Computed values

When molybdenum disilicide [I4/mmm] (C11b-type, sheared along [100] on the (001) plane, remaining stresses relaxed to zero) is calculated with DFT-r2SCAN, the G (small strain) is 213 GPa.

When a substitutional silicon impurity at the oxygen site in hexagonal lanthanum oxide [P-3m1] (on the 2d site with 4 La + 3 O neighbours at a mean 2.60 Å, with the pure elements as reservoirs) is calculated with DFT-HSE06 (remark: not checked against measurements), the formation energy E_f of the defect with charge +4 for a Fermi level at the top of the valence band is -5.98 eV, the formation energy E_f of the defect with charge 0 for a Fermi level at the top of the valence band is 9.06 eV and the formation energy E_f of the defect with charge -2 for a Fermi level at the top of the valence band is 16.98 eV.

When the reaction Si-O + HF → Si-F + H-O of one molecule with one Si-O bond in reduced-density amorphous SiO2 (one typical bond, r = 1.62 Å, θ(Si–O–Si) = 129°, nearest neighbors of attacked Si: 4 O, of leaving O: 2 Si) is calculated with transition-state theory on r2SCAN+rVV10 (remark: not checked against measurements; the glass is a bond-switching model; may be several orders of magnitude too high; no tunnelling or back reaction), the decadic logarithm of the rate coefficient in s⁻¹ for a molecule in the site neighbouring the bond at 25 °C is -9.3 and the log10 of the reaction rate per bond in s⁻¹ at 25 °C, in equilibrium with the gas at 1 bar is -9.4.

We ran HISS on a stack of pseudomorphic Si on Si0.75Ge0.25(001) (the stack's interface 1) (remark: not checked against measurements) and found that its conduction band offset (CBM of Si less that of Si0.75Ge0.25) is -0.20 eV.